Simulation summary

r2SCAN gives orthorhombic SrSnO3 (space group Pnma) an orientation-averaged dn/dp of -4.19 10⁻³ per GPa, a max. stress optical coefficient (SOC) of 3.53 per TPa, a largest longitudinal-mode acousto-optic figure of merit of 2.42 10⁻¹⁵ s³/kg and a maximum n⁷p²/(ρv) for Brillouin scattering of 61.8 10⁻⁹ m² s/kg.

r²SCAN+rVV10 predicts that InNaSe2 (space group R-3m) has an orientation-averaged dn/dp of 1.75 10⁻³ per GPa, a max. stress optical coefficient (SOC) of 12.05 per TPa, a largest longitudinal-mode acousto-optic figure of merit of 12.66 10⁻¹⁵ s³/kg and a maximum n⁷p²/(ρv) for Brillouin scattering of 180 10⁻⁹ m² s/kg.

r²SCAN+rVV10 gives Cu3RbBr4 (space group I222) an orientation-averaged dn/dp of 64.96 10⁻³ per GPa, a largest longitudinal-mode acousto-optic figure of merit of 134.15 10⁻¹⁵ s³/kg and a maximum n⁷p²/(ρv) for Brillouin scattering of 1153.3 10⁻⁹ m² s/kg.

r²SCAN+rVV10 predicts that SrBr2 (space group Pnma) has an orientation-averaged dn/dp of 24.58 10⁻³ per GPa, a max. stress optical coefficient (SOC) of 11.8 per TPa, a largest longitudinal-mode acousto-optic figure of merit of 22.81 10⁻¹⁵ s³/kg and a maximum n⁷p²/(ρv) for Brillouin scattering of 320.3 10⁻⁹ m² s/kg.

r2SCAN predicts that Sr2H2IBr (space group P4mm) has an orientation-averaged dn/dp of 32.67 10⁻³ per GPa, a max. stress optical coefficient (SOC) of 18.66 per TPa and a largest longitudinal-mode acousto-optic figure of merit of 72.2 10⁻¹⁵ s³/kg.

r2SCAN predicts that Sc2LiSbO6 (space group R3) has an orientation-averaged dn/dp of -0.42 10⁻³ per GPa, a max. stress optical coefficient (SOC) of 4.79 per TPa, a largest longitudinal-mode acousto-optic figure of merit of 0.76 10⁻¹⁵ s³/kg and a maximum n⁷p²/(ρv) for Brillouin scattering of 20.0 10⁻⁹ m² s/kg.

r²SCAN+rVV10 predicts that CsICl2 (space group R-3m) has an orientation-averaged dn/dp of 49.10 10⁻³ per GPa, a max. stress optical coefficient (SOC) of 33.25 per TPa, a largest longitudinal-mode acousto-optic figure of merit of 71.1 10⁻¹⁵ s³/kg and a maximum n⁷p²/(ρv) for Brillouin scattering of 925.4 10⁻⁹ m² s/kg.

r²SCAN+rVV10 predicts that ordered CsBr2.25Cl0.75 (space group Pm) has an orientation-averaged dn/dp of 63.02 10⁻³ per GPa, a max. stress optical coefficient (SOC) of 166.9 per TPa, a largest longitudinal-mode acousto-optic figure of merit of 200.86 10⁻¹⁵ s³/kg and a maximum n⁷p²/(ρv) for Brillouin scattering of 2081.3 10⁻⁹ m² s/kg.

r²SCAN+rVV10 predicts that Ba4OI6 (space group P63mc) has an orientation-averaged dn/dp of 28.16 10⁻³ per GPa, a max. stress optical coefficient (SOC) of 8.4 per TPa, a largest longitudinal-mode acousto-optic figure of merit of 24.44 10⁻¹⁵ s³/kg and a maximum n⁷p²/(ρv) for Brillouin scattering of 343.2 10⁻⁹ m² s/kg.

r²SCAN+rVV10 predicts that Ruddlesden–Popper PbCs2I2Cl2 has an orientation-averaged dn/dp of 44.63 10⁻³ per GPa, a max. stress optical coefficient (SOC) of 21.36 per TPa, a largest longitudinal-mode acousto-optic figure of merit of 73.4 10⁻¹⁵ s³/kg and a maximum n⁷p²/(ρv) for Brillouin scattering of 530.3 10⁻⁹ m² s/kg.

r2SCAN gives ordered Cs2Te0.5S2.5 (space group P1) an orientation-averaged dn/dp of 86.57 10⁻³ per GPa, a max. stress optical coefficient (SOC) of 73.96 per TPa, a largest longitudinal-mode acousto-optic figure of merit of 222.92 10⁻¹⁵ s³/kg and a maximum n⁷p²/(ρv) for Brillouin scattering of 2150.4 10⁻⁹ m² s/kg.

r²SCAN+rVV10 gives HgCaOBr2 (space group P21/m) an orientation-averaged dn/dp of 22.85 10⁻³ per GPa, a max. stress optical coefficient (SOC) of 39 per TPa, a largest longitudinal-mode acousto-optic figure of merit of 34.91 10⁻¹⁵ s³/kg and a maximum n⁷p²/(ρv) for Brillouin scattering of 746.9 10⁻⁹ m² s/kg.

r²SCAN+rVV10 gives CsAuH3 (space group I4/mmm) an orientation-averaged dn/dp of 83.73 10⁻³ per GPa, a max. stress optical coefficient (SOC) of 179.7 per TPa, a largest longitudinal-mode acousto-optic figure of merit of 767.72 10⁻¹⁵ s³/kg and a maximum n⁷p²/(ρv) for Brillouin scattering of 2756.5 10⁻⁹ m² s/kg.

r²SCAN+rVV10 predicts that Al2BaSe4 (space group P4/nbm) has an orientation-averaged dn/dp of 25.95 10⁻³ per GPa, a max. stress optical coefficient (SOC) of 18.15 per TPa, a largest longitudinal-mode acousto-optic figure of merit of 29.1 10⁻¹⁵ s³/kg and a maximum n⁷p²/(ρv) for Brillouin scattering of 590.2 10⁻⁹ m² s/kg.

r2SCAN gives Cu3RbBr2Cl2 (space group C2) an orientation-averaged dn/dp of 67.89 10⁻³ per GPa, a largest longitudinal-mode acousto-optic figure of merit of 109.73 10⁻¹⁵ s³/kg and a maximum n⁷p²/(ρv) for Brillouin scattering of 1005 10⁻⁹ m² s/kg.

r²SCAN+rVV10 predicts that BaHI (space group P4/nmm) has an orientation-averaged dn/dp of 25.47 10⁻³ per GPa, a max. stress optical coefficient (SOC) of 9.66 per TPa, a largest longitudinal-mode acousto-optic figure of merit of 34.29 10⁻¹⁵ s³/kg and a maximum n⁷p²/(ρv) for Brillouin scattering of 340 10⁻⁹ m² s/kg.

r²SCAN+rVV10 predicts that RbCl3 (space group I4/mcm) has an orientation-averaged dn/dp of 67.02 10⁻³ per GPa, a largest longitudinal-mode acousto-optic figure of merit of 270.83 10⁻¹⁵ s³/kg and a maximum n⁷p²/(ρv) for Brillouin scattering of 5697 10⁻⁹ m² s/kg.

r2SCAN gives Cu2NaRbBr4 (space group I222) an orientation-averaged dn/dp of 74.06 10⁻³ per GPa, a max. stress optical coefficient (SOC) of 43.2 per TPa, a largest longitudinal-mode acousto-optic figure of merit of 112.93 10⁻¹⁵ s³/kg and a maximum n⁷p²/(ρv) for Brillouin scattering of 794.1 10⁻⁹ m² s/kg.

r²SCAN+rVV10 predicts that CsAgH2 (space group I4/mcm) has an orientation-averaged dn/dp of 69.96 10⁻³ per GPa, a max. stress optical coefficient (SOC) of 82 per TPa, a largest longitudinal-mode acousto-optic figure of merit of 211.79 10⁻¹⁵ s³/kg and a maximum n⁷p²/(ρv) for Brillouin scattering of 775.9 10⁻⁹ m² s/kg.

r2SCAN predicts that HgNa2O2 (space group I4/mmm) has an orientation-averaged dn/dp of 10.84 10⁻³ per GPa, a max. stress optical coefficient (SOC) of 11.96 per TPa and a largest longitudinal-mode acousto-optic figure of merit of 14.1 10⁻¹⁵ s³/kg.

r2SCAN gives LiAsO3 (space group Pnma) an orientation-averaged dn/dp of -5.94 10⁻³ per GPa, a max. stress optical coefficient (SOC) of 3.64 per TPa, a largest longitudinal-mode acousto-optic figure of merit of 3.21 10⁻¹⁵ s³/kg and a maximum n⁷p²/(ρv) for Brillouin scattering of 193 10⁻⁹ m² s/kg.

r2SCAN predicts that Cr3Tl2RbO12 (space group C2/m) has an orientation-averaged dn/dp of 43.08 10⁻³ per GPa and a maximum n⁷p²/(ρv) for Brillouin scattering of 717.6 10⁻⁹ m² s/kg.

r²SCAN+rVV10 predicts that Li3SbS4 (space group Pmn21) has an orientation-averaged dn/dp of 20.63 10⁻³ per GPa, a max. stress optical coefficient (SOC) of 10.98 per TPa, a largest longitudinal-mode acousto-optic figure of merit of 14.4 10⁻¹⁵ s³/kg and a maximum n⁷p²/(ρv) for Brillouin scattering of 403 10⁻⁹ m² s/kg.

r2SCAN predicts that Ba3PCl3 (space group Pm-3m) has an orientation-averaged dn/dp of 29.92 10⁻³ per GPa, a max. stress optical coefficient (SOC) of 44.91 per TPa, a largest longitudinal-mode acousto-optic figure of merit of 44.97 10⁻¹⁵ s³/kg and a maximum n⁷p²/(ρv) for Brillouin scattering of 1408.7 10⁻⁹ m² s/kg.